DFT results

ScIn5Y2N8 (Pm) | GGA-PBEsol (remark: doubtful) | hole conductivity effective mass (directional harmonic mean): 0.579 mₑ
orthorhombic Zn2Cd2Se2STe (Pmm2, no. 25) | r²SCAN (remark: doubtful) | hole conductivity effective mass (directional harmonic mean): 0.452 mₑ
orthorhombic Cs4HFI2 (Cmmm, no. 65) | BLYP (remark: doubtful) | hole conductivity effective mass (directional harmonic mean): 6.223 mₑ
monoclinic Be2CdZnTe2Se2 (Cm, no. 8) | r²SCAN (remark: doubtful) | hole conductivity effective mass (directional harmonic mean): 0.378 mₑ
monoclinic Hf2Sn2S5O3 (Cm, no. 8) | GGA-PBE | hole conductivity effective mass (directional harmonic mean): 0.928 mₑ
rhombohedral MgCdSn2O6 (R3, no. 146) | WC | hole conductivity effective mass (directional harmonic mean): 2.215 mₑ
rhombohedral NaLiTaNbO6 (R3, no. 146) | RPBE | hole conductivity effective mass (directional harmonic mean): 2.801 mₑ
tetragonal Na6AsPSe8 (P-4, no. 81) | revTPSS | hole conductivity effective mass (directional harmonic mean): 0.763 mₑ
rhombohedral boron nitride | vdW-DF2 | hole conductivity effective mass (directional harmonic mean): 1.004 mₑ
rhombohedral Mg3SeO6 (R-3, no. 148) | GGA-PBEsol (remark: doubtful) | hole conductivity effective mass (directional harmonic mean): 3.710 mₑ
trigonal KNa3Te2O6 (P-3, no. 147) | r²SCAN | hole conductivity effective mass (directional harmonic mean): 1.697 mₑ
Cu2SeSO8 (Amm2) | PBE+U | hole conductivity effective mass (directional harmonic mean): 1.548 mₑ | largest single-site spin moment (m_max): 0.752 Bohr magnetons
hexagonal WS2 (tungsten disulphide) (P6_3/mmc, no. 194), ultrathin sheet, 2L | rev-vdW-DF2 | hole conductivity effective mass (directional harmonic mean): 0.877 mₑ
rhombohedral Al4P2AsSb (R3m, no. 160) | GGA-PBE | hole conductivity effective mass (directional harmonic mean): 0.267 mₑ | isotropic shear modulus μ (Hill approximation): 39.04 GPa | Hill-averaged Young's modulus: 98.19 GPa | c11: 125.6 GPa | c12: 40.44 GPa
tetragonal Zn2SO (P4/mmm, no. 123) | revPBE (remark: doubtful: the gap is so narrow that the bands may be inverted) | hole conductivity effective mass (directional harmonic mean): 0.481 mₑ
trigonal PbTiCl3I3 (P3, no. 143) | GGA-PBE | hole conductivity effective mass (directional harmonic mean): 1.496 mₑ
triclinic PbBiSbO3S3 (P1, no. 1) | r²SCAN | hole conductivity effective mass (directional harmonic mean): 1.358 mₑ
stishovite (silicon dioxide) | GGA-PBEsol | hole conductivity effective mass (directional harmonic mean): 1.223 mₑ
Ga4TeSeS2 (Cm) | MS2 | hole conductivity effective mass (directional harmonic mean): 0.438 mₑ
NaLiTa2O6 (R3) | GGA-PBEsol (remark: doubtful) | hole conductivity effective mass (directional harmonic mean): 2.157 mₑ
tetragonal Bi2Cl5F (I4/mmm, no. 139) | GLLB-SC | hole conductivity effective mass (directional harmonic mean): 0.168 mₑ
cubic MgZnAl4O8 (F-43m, no. 216) | GGA-PBEsol (remark: doubtful) | hole conductivity effective mass (directional harmonic mean): 1.066 mₑ
Cd3HgCl5Br3 (Cm) | PBE+D3(BJ) (remark: doubtful) | hole conductivity effective mass (directional harmonic mean): 1.368 mₑ
2H-tungsten telluride, ultrathin sheet, 3L | GGA-PBE | hole conductivity effective mass (directional harmonic mean): 0.413 mₑ
monoclinic ZrPtS2Se2 (Pm, no. 6) | rev-vdW-DF2 | hole conductivity effective mass (directional harmonic mean): 0.714 mₑ | isotropic shear modulus μ (Hill approximation): 21.69 GPa | Hill-averaged Young's modulus: 54.49 GPa | Poisson's ratio (Hill): 0.256
MoSeTe, ultrathin sheet | GGA-PBE (remark: doubtful) | hole conductivity effective mass (directional harmonic mean): 0.810 mₑ
monoclinic NaLiSi4N6 (Cm, no. 8) | rSCAN | hole conductivity effective mass (directional harmonic mean): 2.295 mₑ
trigonal Sn3PbI8 (P-3m1, no. 164) | DFT-LDA | hole conductivity effective mass (directional harmonic mean): 0.561 mₑ
trigonal ZrSn3Se8 (P-3m1, no. 164), ultrathin sheet, thickness 1 layer | revTPSS | hole conductivity effective mass (directional harmonic mean): 0.357 mₑ
hexagonal Al2SeS (P6_3mc, no. 186) | PBEsol+D3(BJ) | hole conductivity effective mass (directional harmonic mean): 0.433 mₑ
rhombohedral KRb2Au3Sb2 (R-3m, no. 166) | DFT-LDA | hole conductivity effective mass (directional harmonic mean): 0.348 mₑ | isotropic shear modulus μ (Hill approximation): 11.85 GPa | Hill-averaged Young's modulus: 31.72 GPa | c11: 52.83 GPa | c12: 20.78 GPa | c13: 21.50 GPa
monoclinic SnGeS4 (P2/m, no. 10) | PBE+D3(BJ) (remark: doubtful) | hole conductivity effective mass (directional harmonic mean): 0.786 mₑ